Mo2ReSSe5 [Cm], -0.8% biaxial strain in the (001) plane by r2SCAN+rVV10 => density of states N(E) averaged over approximately EF ± 0.2 eV 0.467 states/eV per atom, E(ε) − E(0) 1.331 meV atom⁻¹, mean in-plane stress σ∥ (positive = tensile) -1.269 GPa
CrP [Cmcm] by HSE06 hybrid DFT => density of states N(E) averaged over approximately EF ± 0.2 eV 0.584 states/eV per atom, average vF 3.571 10⁵ m/s
SrMgZrPt2 [I-4m2], on the lattice of SrMgTiPt2 by DFT (PBEsol) => density of states N(E) averaged over approximately EF ± 0.2 eV 0.825 states/eV per atom, polarization-averaged intraband plasma energy 3.316 eV, bare in-plane plasma frequency ωp,ab 3.376 eV, intraband plasma frequency ωp (E ∥ c) 3.192 eV, bulk resistivity × MFP, directional mean 16.21 10⁻¹⁶ Ω m², basal-plane ρλ 15.56 10⁻¹⁶ Ω m²
TiIrAgCu [F-43m], on the lattice of TiIrPdCu by vdW-DF2 => density of states N(E) averaged over approximately EF ± 0.2 eV 0.738 states/eV per atom, average vF 3.610 10⁵ m/s